Computed values

[DFT-HSE06] GaAl3Sb2As2 (Amm2): aggregate shear-wave velocity VS = 2.968 km/s, Debye temperature from elastic constants = 331.2 K
[PET-OMAD-S+D3(BJ) (machine-learned potential)] Al5InSb6 (P31m, #157): aggregate shear-wave velocity VS = 2.312 km/s, Debye temperature from elastic constants = 250.4 K
[DFT-r2SCAN] Ba4Rh2AgAuN2 (I4/mmm): aggregate shear-wave velocity VS = 2.001 km/s, Debye temperature from elastic constants = 227.2 K
[DFT-PBEsol] Fr2Pd3Te4 (Fmmm, #69): aggregate shear-wave velocity VS = 1.038 km/s, Debye temperature from elastic constants = 107.4 K
[DFT-PBEsol] Pd4Hg3 (Immm, #71): aggregate shear-wave velocity VS = 1.535 km/s, Debye temperature from elastic constants = 202.6 K
[MACE-MPA-0 (machine-learned potential)] Sr4Zn2Sb3P (Cm, #8): aggregate shear-wave velocity VS = 1.969 km/s, Debye temperature from elastic constants = 208.8 K
[MACE-MPA-0 (machine-learned potential)] BaSr3Cu4O8 (Cm, #8): aggregate shear-wave velocity VS = 2.676 km/s, Debye temperature from elastic constants = 358.0 K
[DFT-r2SCAN] W2Ru4IrPt (Amm2, #38): aggregate shear-wave velocity VS = 3.461 km/s, Debye temperature from elastic constants = 472.1 K
[PET-OMat-S (machine-learned potential)] BaSr3Ni2O8 (Amm2, #38): aggregate shear-wave velocity VS = 2.870 km/s, Debye temperature from elastic constants = 395.6 K
[PET-OMat-S (machine-learned potential)] BaSr3TiCoO8 (Amm2, #38): aggregate shear-wave velocity VS = 3.412 km/s, Debye temperature from elastic constants = 469.8 K
[DFT-r2SCAN] SrFe2O6 (P-31m, #162) (remark: not the ground state): aggregate shear-wave velocity VS = 3.372 km/s, Debye temperature from elastic constants = 484.9 K
[MACE-MPA-0 (machine-learned potential)] Ba2N6BrCl (Pm, #6): aggregate shear-wave velocity VS = 2.291 km/s, Debye temperature from elastic constants = 276.2 K
[MACE-MPA-0 (machine-learned potential)] Ca2Al3GaB4O14 (R3, #146): aggregate shear-wave velocity VS = 3.827 km/s, Debye temperature from elastic constants = 535.3 K
[DFT-PBEsol] Mg2CdZnSe4 (Cm): aggregate shear-wave velocity VS = 1.946 km/s, Debye temperature from elastic constants = 221.1 K
[PET-MAD-S 1.6 (machine-learned potential)] La2Pd5Pt7Sb2 (Fmm2, #42): aggregate shear-wave velocity VS = 1.869 km/s, Debye temperature from elastic constants = 240.3 K
[MACE-MPA-0 (machine-learned potential)] GeCr2VSe4S2 (P1, #1): aggregate shear-wave velocity VS = 2.451 km/s, Debye temperature from elastic constants = 300.0 K
[DFT-PBEsol] AgSnInSe3 (Cmcm, #63): aggregate shear-wave velocity VS = 1.672 km/s, Debye temperature from elastic constants = 192.2 K
[PET-MAD-S 1.6 (machine-learned potential)] Ba3SrZn8Al2Sn6 (Fmm2): aggregate shear-wave velocity VS = 2.089 km/s, Debye temperature from elastic constants = 239.2 K
[PET-MAD-S 1.6 (machine-learned potential)] Cu7AuIn (Imm2, #44): aggregate shear-wave velocity VS = 2.092 km/s, Debye temperature from elastic constants = 295.1 K
[DFT-PBEsol] Co2Ag2Cu (R3m): aggregate shear-wave velocity VS = 2.428 km/s, Debye temperature from elastic constants = 342.5 K
[DFT-r2SCAN] GaAl3P2As2 (Amm2, #38): aggregate shear-wave velocity VS = 3.759 km/s, Debye temperature from elastic constants = 445.9 K
[PET-OMAD-S (machine-learned potential)] ordered Zr2Se0.25S0.75 (Imm2, #44): aggregate shear-wave velocity VS = 2.788 km/s, Debye temperature from elastic constants = 341.5 K
[DFT-PBEsol] Cd2Zn2S3Se (Cm): aggregate shear-wave velocity VS = 2.166 km/s, Debye temperature from elastic constants = 256.0 K
[PET-OMat-S (machine-learned potential)] V2NiPt3Si6 (Fmm2, #42): aggregate shear-wave velocity VS = 2.161 km/s, Debye temperature from elastic constants = 290.7 K
[PET-OMat-S (machine-learned potential)] Ta4MoWCo10 (Fmmm, #69): aggregate shear-wave velocity VS = 2.676 km/s, Debye temperature from elastic constants = 380.8 K
[DFT-r2SCAN] Hf2ScPt2Ag3 (Amm2, #38): aggregate shear-wave velocity VS = 2.088 km/s, Debye temperature from elastic constants = 261.3 K
[PET-OMat-S (machine-learned potential)] Ti4Co16Cu3Ni (P-43m, #215): aggregate shear-wave velocity VS = 3.014 km/s, Debye temperature from elastic constants = 437.9 K
[DFT-r2SCAN] Ca2LaYAg2Te6 (C2/m, #12): aggregate shear-wave velocity VS = 1.791 km/s, Debye temperature from elastic constants = 189.3 K
[PET-OMAD-S (machine-learned potential)] AlIn4NAs3Sb (Cm, #8): aggregate shear-wave velocity VS = 2.095 km/s, Debye temperature from elastic constants = 239.8 K
[DFT-PBEsol] SrPbAl2O6 (Fm-3m): aggregate shear-wave velocity VS = 3.410 km/s, Debye temperature from elastic constants = 512.9 K
[MACE-MPA-0 (machine-learned potential)] Hf3ZrTi4Mn4Ru4 (P-43m, #215): aggregate shear-wave velocity VS = 2.836 km/s, Debye temperature from elastic constants = 378.7 K